Computed values

[HSE06] α-Al2O3 (space group R-3c), Ta on Al's site, net spin 1 μB at charge -3 and 0 μB at charge -4, in a metastable form at charge -3 (remark: one charge is never the lowest (negative U); an unsure charge correction; such energies were too low in their lab check): vertical photoionization energy for electron emission from charge state -4 = 2.28 eV, vertical PL energy, valence band hole captured by the defect at q = -4 = 5.83 eV
[r²SCAN] rutile (TiO2), Rh replacing Ti, net spin 3 μB at charge +2 and 2 μB at charge +1 (remark: depends on the cell's size; the host also self-traps holes; such energies were too low in their lab check): vertical valence-band-to-defect transition energy, initial charge +2 = 0.70 eV
[HISS] HfZrO4 (space group Pc), Al replacing Zr complexed with H in an interstitial position, net spin 1 μB at charge +1 and 0 μB at charge 0 (remark: the same atoms are lower as another defect; the host also self-traps holes; such values missed their lab check): vertical valence-band-to-defect transition energy, initial charge +1 = 2.59 eV